DFT (PBE) gives a neutral O interstitial in MgCdS2 (R-3m) (28-atom cell) a calculated widest gap near the Fermi level of 1.551 eV and a calculated gap between filled and empty levels of 1.551 eV.

MACE-MPA-0 (machine-learned potential) predicts that the (11-20) surface of CsICl2 (R-3m) (12.0 Å film) has a surface energy of 0.1 J/m2.

r2SCAN meta-GGA predicts that the PbFCl-type OSZr (101) surface (9.3 Å thick film) has a calculated band gap of 1.7 eV.

WC gives the AuCuSn$_8$ (100) surface (C222, No. 21) (9.7 Å thick film) a work function of 4.2 eV.